Calculated properties

Ca3(CN2)Te2 [C2/m] was studied in r2SCAN+rVV10, where its V/N equals 22.9 Å³/atom. Gd3MgRu2 [P4/mmm] was studied in r2SCAN meta-GGA, where its crystallographic density Dx equals 8.38 g/cm^3, its energy above the convex hull of competing phases equals 6 meV per atom, its cohesive energy equals 4.63 eV atom⁻¹ and its total density of states (TDOS) at EF equals 0.53 per eV per atom. Mg₂ScOsO₆ [R3, no. 146] was studied in r2SCAN meta-GGA, where its formation energy per atom equals -2.54 eV atom⁻¹. Within r2SCAN meta-GGA, VMn₂P [Fm-3m, no. 225] is found to have a bulk modulus B of 289 GPa. LiMnFe₂O₄ [P1, no. 1] was studied in r2SCAN+U, where its total magnetic moment per atom equals 0.50 μB/atom. Within r2SCAN+D4, sulfur(II) fluoride [P2₁, no. 4] is found to have a formation energy per atom of -1.17 eV atom⁻¹. Within r2SCAN meta-GGA, NaFe₄S₂ [P4₂/mnm, no. 136] is found to have a V/N of 14.2 Å³/atom. Within r2SCAN+U, CeYb₄O₅ [R-3m, no. 166] is found to have a crystallographic density Dx of 10.74 g/cm^3, an energy above the convex hull of competing phases of -2 meV per atom and a total density of states (TDOS) at EF of 0.77 per eV per atom.